r²SCAN run on monoclinic Cu3MgCa3 (P21/m, No. 11) finished: computed energy band gap = 0.00 eV
r2SCAN+U run on monoclinic Fe2YbO4 (C2/m, No. 12) finished: computed energy band gap = 0.00 eV; vs observed: Fe2YbO4 (R-3m): optical gap 0.1 eV (approximate, linear extrapolation of absorption coefficient, ~50 nm film on YSZ (111), optical absorption edge extrapolation)
HSE run on monoclinic K5FrF6 (C2/m, No. 12) finished: computed energy band gap = 7.49 eV
HSE run on triclinic ZrHf7O16 (P-1, No. 2) finished: computed energy band gap = 5.59 eV
r²SCAN run on orthorhombic RhZnRbF6 (Imma, No. 74) finished: computed energy band gap = 1.81 eV
HSE run on C26H28Cl2N4O2RuS2 (C2) finished: computed energy band gap = 3.01 eV
r²SCAN run on hexagonal ZnMg14Si (P-6m2, No. 187) finished: computed energy band gap = 0.00 eV
r²SCAN run on Am4CmN5 (I4/m) finished: computed energy band gap = 0.00 eV
HSE run on C8H10N2O7S (P-1) finished: computed energy band gap = 4.17 eV
HSE run on cubic Ag6Ba4F19 (I23, No. 197) finished: computed energy band gap = 0.00 eV
HSE run on orthorhombic PaAgTlTe3 (Cmcm, No. 63) finished: computed energy band gap = 1.89 eV
HSE run on monoclinic Mo2Mg4O9 (C2/c, No. 15) finished: computed energy band gap = 1.83 eV
r²SCAN run on tetragonal ScY4Se5 (I4/m, No. 87) finished: computed energy band gap = 0.00 eV
HSE run on monoclinic TiSrLiF6 (Cc, No. 9) finished: computed energy band gap = 3.40 eV
r²SCAN run on tetragonal Ni4Y2Ge3P (P4mm, No. 99) finished: computed energy band gap = 0.00 eV
HSE run on rhombohedral OsNiF6 (R-3, No. 148) finished: computed energy band gap = 2.25 eV
HSE run on trigonal Ag2SrS2 (P-3m1, No. 164) finished: computed energy band gap = 1.85 eV
HSE run on triclinic C29H33BNO2P (P1, No. 1) finished: computed energy band gap = 4.38 eV
HSE run on monoclinic Fe3Se4S2 (Pm, No. 6) finished: computed energy band gap = 1.53 eV
r²SCAN run on tetragonal Mo3W2Ta (P4/mmm, No. 123) finished: computed energy band gap = 0.00 eV
r²SCAN run on tetragonal SnTi2Mg (P4/mmm, No. 123) finished: computed energy band gap = 0.00 eV
HSE run on rocksalt rubidium fluoride (Fm-3m, No. 225) finished: computed energy band gap = 7.64 eV; vs observed: band gap 10.3 eV (NaCl structure)
HSE run on orthorhombic MoGd3O7 (P212121, No. 19) finished: computed energy band gap = 1.96 eV
HSE run on monoclinic CuCaF6 (C2/m, No. 12) finished: computed energy band gap = 1.87 eV
HSE run on orthorhombic TaNpRbO6 (Imma, No. 74) finished: computed energy band gap = 3.43 eV
r2SCAN+U run on TlCoCl3 (P63/mmc) finished: computed energy band gap = 2.98 eV
HSE run on orthorhombic NpCuRbS3 (Cmcm, No. 63) finished: computed energy band gap = 2.00 eV
r²SCAN run on hexagonal NiCe3SiS7 (P63, No. 173) finished: computed energy band gap = 0.00 eV
HSE run on triclinic Ag2BaTe2 (P-1, No. 2) finished: computed energy band gap = 1.66 eV
HSE run on monoclinic Cu2TlF4 (C2/c, No. 15) finished: computed energy band gap = 0.20 eV
HSE run on hexagonal V3Bi2S6 (P63/mcm, No. 193) finished: computed energy band gap = 0.00 eV
r2SCAN+rVV10 run on monoclinic C14H12N2O6Zn (C2/c, No. 15) finished: computed energy band gap = 2.00 eV